At the transition-state theory on optB88-vdW//r2SCAN+rVV10 (no better than guessing on published processes) level, the initial uptake of SnCl4 with no inhibitor on Cl-Si(100) (2×1, singly terminated dimer atoms) relative to a-SiO2 at a surface OH coverage of 4.1 nm⁻² (p_precursor = 10 Pa) (remark: r2SCAN+rVV10 missed its lab check on sticking probabilities; first steps on ideal surfaces, not a film's selectivity; one patch of a glass that a learned potential made; the limits are for a further step that takes 1 s or no time; the slab has a lower form; this approach missed its lab check on selectivity; uptake on Cl-terminated Si may be too low; uptake on SiO2 may be too low) shows a lower limit of log10 of the uptake rate on Cl-terminated Si over that on SiO2 (250 °C) of -23.1, a lower limit of log10 of the uptake rate on Cl-terminated Si over that on SiO2 (400 °C) of -20.6, a lower limit of log10 of the uptake rate on Cl-terminated Si over that on SiO2 (550 °C) of -19.0, a upper limit of log10 of the uptake rate on Cl-terminated Si over that on SiO2 (250 °C) of -15.3, a upper limit of log10 of the uptake rate on Cl-terminated Si over that on SiO2 (400 °C) of -11.6 and a upper limit of log10 of the uptake rate on Cl-terminated Si over that on SiO2 (550 °C) of -9.3.